At the HSE12s+SOC level, Sr2CaTcO6 (I4/m) shows a density of states within about 0.4 eV of the Fermi level of 0.256 states/eV per atom. At the HSE06 level, Mg2Zn5O7 (Cm) shows a theoretical widest gap near the Fermi level of 3.026 eV and a theoretical gap between filled and empty levels of 3.026 eV. At the HSE12s level, an antimony-on-aluminum substitution (Sb_Al) in Rh2O3(II)-type Al2O3 (1-in-16 replacement) shows a theoretical widest gap near the Fermi level of 4.729 eV and a theoretical gap between filled and empty levels of 4.729 eV. Experimentally, undoped Al2O3 (phase not stated) has a band gap of 8.85 eV (perpendicular orientation). At the r2SCAN+rVV10 level, a lutetium-on-scandium substitution (Lu_Sc) in ScNi9In2 (R-3m) (1-in-4 replacement) shows a density of states within about 0.4 eV of the Fermi level of 0.929 states/eV per atom, a spin polarisation near the Fermi level of -39.98 %, a net spin moment of the cell of 12.52 μB and a largest spin moment on one atom of 0.475 μB. According to HISS, NaSr2RuO6 (P21/c) (remark: doubtful) has a theoretical widest gap near the Fermi level of 1.721 eV. At the HSE06 level, a neutral oxygen vacancy defect (v_O) (site 3 of 3) in BaCoS2O8 (C2/m) (supercell of 36 atoms) shows a theoretical widest gap near the Fermi level of 4.458 eV, a theoretical gap between filled and empty levels of 4.458 eV, a net spin moment of the cell of 9 μB and a largest spin moment on one atom of 2.713 μB. At the PBEsol level, a neutral germanium vacancy defect (v_Ge) (site 1 of 7) in SnGe13 (Imm2) (supercell of 28 atoms, under germanium-rich conditions) shows a formation energy of 1.6 eV. At the vdW-DF-C09 level, ZnCdHg2Te4 (P-42m) (remark: doubtful: it includes the strain energy of another functional's geometry) shows an energy of mixing from ZnHg3Te4 and ZnCd3Te4 in the P-43m structure of -1.108 meV/atom. According to r2SCAN, La2PAs (P4/mmm) (remark: doubtful: the gap is so narrow that the bands may be crossed or inverted) has a theoretical band gap of 0.1 eV. According to PBEsol, a cadmium-on-gold substitution (Cd_Au) in BaAuGe (P213) (1-in-8 replacement) has a substitution energy of 0.8 eV. According to HSE06, Ga2Al9InP6Sb6 (P1) (close pair) has a theoretical widest gap near the Fermi level of 1.019 eV and a theoretical gap between filled and empty levels of 1.019 eV. According to r2SCAN, MgYAl4 (P-3m1) has a density of states within about 0.4 eV of the Fermi level of 0.426 states/eV per atom.